MgCdSn2O6 in R3; r2SCAN meta-GGA; reciprocal of the direction-averaged inverse hole effective mass: 2.211 m_0; enthalpy of mixing ΔH_mix from the R-3 end members CdSnO3 and MgSnO3: 8.748 meV atom⁻¹
Ti3AlN4 in P3m1, (11-20) surface, 6.4 Å film; rev-vdW-DF2; average DOS within approximately ±0.2 eV of the Fermi level: 0.403 states/eV per atom
ordered Zr0.5Ti0.5O2, (100) surface slab, ca. 8 Å thick, outermost oxygen exchanged for sulfur; HSE06 hybrid DFT; calculated direct band gap: 4.194 eV
SnGeSeTe in Cm; GGA-PBEsol; length of lattice vector a: 13.96 Å; b lattice parameter: 4.176 Å; unit cell dimension c: 7.307 Å; ρ_calc: 6.312 g/cm3; average nearest-neighbour interatomic distance: 2.829 Å; β (conventional cell): 100.6 °